Formula & Space group & System & Functional & Remark & Result \\
\hline
hexagonal titanium (Ti) & P63/mmc & isolated 1.27 nm thick (10-10) slab, 10 atomic layers, both faces Ti-terminated and cut 0.85 Å above the next layer, 300 K, current along [0001] & PBEsol on rescaled r2SCAN geometries & not checked against measurements; functionals differ widely on its moments & ballistic electrical conductance per unit transverse length 9.46 G₀/nm; ballistic conductance normalised to cross-sectional area 0.583 ×10¹⁵ S/m²; ballistic G/A as a fraction of the bulk value 0.790; conductivity normalised by its bulk value at the same constant τ 0.469; majority-spin fraction of the ballistic conductance 55 % \\
N(CH3)2* on Al/Cu-terminated η2-CuAl(001) (b < c < a) & - & 1.23 nm² cell & r2SCAN+rVV10//rev-vdW-DF2 & not checked against measurements & integral formation energy per adsorbate at 0.8 nm⁻² coverage, vs. CH4(g), NH3(g) and H2(g) 0.99 eV; integral formation energy per adsorbate at 1.6 nm⁻² coverage, vs. CH4(g), NH3(g) and H2(g) 1.00 eV; integral formation energy per adsorbate at 5.7 nm⁻² coverage, vs. CH4(g), NH3(g) and H2(g) 1.62 eV \\
amorphous SiO2 with 4.1 OH per nm² & - & band of the O-C stretch of CH3 bonded to O (one mode per cell) at the reacting site after the step O-H* + SiMe3(OMe) → O-SiMe2(OMe)* + CH4, 1.5 nm² cell & PBEsol & not checked against measurements; one small patch, and a learned potential made the glass; the product may have lower forms & per-cell infrared absorption intensity for light polarized normal to the surface 0.7 km/mol \\
germanium dangling bond with two Ge neighbors and one O neighbor, near the interface between Ge(001) and Al2O3 & - & 0.9 Å into the Ge from interface 1, the upper (001) face of Ge against Al2O3, total charge 0, reaction: Ge• + HF → Ge-F + H & HISS + transition-state theory with a kT/h prefactor & one path at one site in one model; the released atom ends up bonded, not free; the products have a lower arrangement; not checked against measurements & zero-point-corrected log10 of the reverse reaction rate in s⁻¹ at 125 °C -0.9; zero-point-corrected log10 of the reverse reaction rate in s⁻¹ at 400 °C 5.0 \\
sapphire (aluminum(III) oxide) & - & Ta_i center, charge +2, spin 1/2, about Ci symmetry, nucleus: Al with 6 O at 1.80 to 2.01 Å, 2.9 Å from the atom with the most spin, mean of 2 alike & HSE06 & this charge is never the stable one & net spin within the atom's Voronoi cell 0.006 electrons; s-orbital spin population in the atom's PAW sphere 0.001 electrons; site-projected net spin of p character (PAW sphere) -0.001 electrons; d-projected spin magnetization within the atom's PAW sphere 0.002 electrons \\
hexagonal cadmium monosulfide (CdS) & P63mc & wurtzite structure, in shear on (10-10) along [-12-10], other stresses relaxed & r2SCAN & on a k-mesh that may miss the band edges & calculated band gap at 31.5% shear strain 1.38 eV \\
amorphous In-Ga-Zn oxide (In:Ga:Zn = 1:2:1) & - & O atom (bonded to 3 In and 1 Ga; 3.01 Å from the defect) at an O vacancy (charge 0; the missing O was bonded to 1 In, 1 Ga and 1 Zn; nearest metals Ga at 1.7 Å, In at 1.8 Å, Zn at 1.9 Å, Ga at 3.7 Å and In at 4.0 Å) & HSE06 on r2SCAN geometries & such values missed their lab check; a learned potential made the glass & ¹⁷O quadrupolar coupling constant C_Q -2.91 MHz \\
clean (110) face of SnO2 in the rutile structure & - & C atom (in C5HF6O2; bonded to 3 F and C; one of 2 alike) of reacted hexafluoroacetylacetone (enol) (split into C5HF6O2 (on Sn) and H (on O)), coverage 0.78 per nm² & r2SCAN+rVV10 & other products may be lower & shortest C-F bond distance 1.33 Å; d_max(C–F) 1.35 Å; bond length d(C-C) 1.54 Å; height z (z = 0 at the top heavy atom of the adsorbate-free surface) 2.4 Å \\